Simulation summary

- La$_{6}$Ge$_{2}$C (P2$_{1}$/c): r2SCAN magnetic moment 0.42 μB per atom
- Al$_{3}$Mn$_{4}$W$_{2}$C$_{3}$ (C2/c): r2SCAN magnetic moment 0.00 μB per atom